Task: estimate the PBE result for BaBi2F8 (Imm2, #44).
Answer: enthalpy of formation -2.77 eV atom⁻¹

Task: estimate the HSE06+D3 result for SnP2SeS5 (P1, #1).
Answer: enthalpy of formation -0.33 eV atom⁻¹